First-principles data

Formula, Symmetry, System, Method, Remark, Surface energy per unit area [J/m2]
corundum-type rhodium(III) oxide(0001) slab, -, d_slab = 4.7 Å, r2SCAN meta-GGA, doubtful: it includes the strain energy of another functional's geometry, 1.56
ordered AlP0.4As0.6(100) slab, "Imm2, no. 44", d_slab = 7.9 Å, PET-OMat-S (machine-learned potential), -, 0.76